First-principles data

Calculations on Co1 Ga1 Ge1 (F-43m) with DFT-HSE06 yield a mean density of states in a window of roughly ±0.2 eV centred on E_F of 0.439 states/eV per atom, a Fermi-surface average of v_F of 8.696 10⁵ m/s, a polycrystalline shear modulus in the Voigt-Reuss-Hill approximation of 45.20 GPa, a Hill-averaged Young's modulus of 122.7 GPa, a stiffness matrix element C11 of 197.0 GPa and a stiffness matrix element C12 of 116.3 GPa.